DFT-LDA run on MgHg3Zn4S8 (space group Pm) finished: hole mass (harmonic mean over directions) = 0.278 m_e
DFT (PBEsol) run on In2GaAlS6 (space group R3) (remark: doubtful) finished: hole mass (harmonic mean over directions) = 0.657 m_e
DFT (PBE) run on Ba2ZrTiO6 (space group P4/mmm), -1.2% biaxial strain in the (001) plane (remark: doubtful) finished: hole mass (harmonic mean over directions) = 1.183 m_e
DFT (PBEsol) run on Sr2ZrTiO6 (space group I4/m), -0.75% uniaxial strain along [110] (remark: doubtful) finished: hole mass (harmonic mean over directions) = 2.042 m_e
DFT (r2SCAN) run on Y₃GeN₃O₂ (space group Fmm2), fixed La₃GeN₃O₂ cell (remark: doubtful: a control may not isolate what it is meant to, or may not be quite as described) finished: hole mass (harmonic mean over directions) = 1.692 m_e
PBE+D3(BJ) run on Ga2SeS (space group P3m1), +2% uniaxial strain along [11-20] finished: hole mass (harmonic mean over directions) = 0.269 m_e, energy relative to the unstrained cell = 2.341 meV/atom, uniaxial stress, positive in tension = 1.715 GPa
optB88-vdW run on ordered Mg₀.₅Cd₀.₅Sn₀.₅Ge₀.₅O₃ (space group R3), (0001) in-plane biaxial strain of -3% finished: hole mass (harmonic mean over directions) = 1.758 m_e
DFT-LDA run on ordered GeZr₀.₅Hf₀.₅O₃ (space group P4/mmm) finished: hole mass (harmonic mean over directions) = 1.676 m_e
DFT-LDA run on PtZrS₂Se₂, isolated sheet, -0.75% in-plane biaxial strain finished: hole mass (harmonic mean over directions) = 0.679 m_e, energy relative to the unstrained cell = 1.139 meV/atom, mean in-plane stress, positive in tension = -0.698 N/m
rev-vdW-DF2 run on B₆N₅P (space group P6̄m2) finished: hole mass (harmonic mean over directions) = 0.089 m_e
DFT (PBEsol) run on ordered Hf₀.₅Zr₀.₅S₂, isolated sheet, +1.5% in-plane biaxial strain finished: hole mass (harmonic mean over directions) = 0.248 m_e, energy relative to the unstrained cell = 4.716 meV/atom, mean in-plane stress, positive in tension = 1.362 N/m
DFT (PBE) run on HfZnO₃ (space group R3c), (112̄0) in-plane biaxial strain of +2% finished: hole mass (harmonic mean over directions) = 1.984 m_e, mean in-plane stress, positive in tension = 5.086 GPa
DFT (PBEsol) run on HfGe₃O₈ (space group Immm) finished: hole mass (harmonic mean over directions) = 1.559 m_e
GLLB-SC run on WMo3Se8 (space group Pmm2), -1.5% biaxial strain in the (010) plane finished: hole mass (harmonic mean over directions) = 1.110 m_e
r2SCAN+D3(BJ)-ATM run on Hf₂SnZrSi₄O₁₆ (space group Immm), (001) in-plane biaxial strain of -1.2% finished: hole mass (harmonic mean over directions) = 1.587 m_e, energy relative to the unstrained cell = 4.723 meV/atom, mean in-plane stress, positive in tension = -6.182 GPa
PBE+D3(BJ) run on Al₂AsPO₈ (space group P222), (100) in-plane biaxial strain of -2.4% finished: hole mass (harmonic mean over directions) = 4.517 m_e, energy relative to the unstrained cell = 6.885 meV/atom, mean in-plane stress, positive in tension = -2.890 GPa